At the r2SCAN meta-GGA level, Ba2 O4 Si1 [Fddd] shows a static dielectric constant of 10.3. At the DFT (PBEsol) level, LiAlC2O6 [R-3] shows a static dielectric constant of 8.0.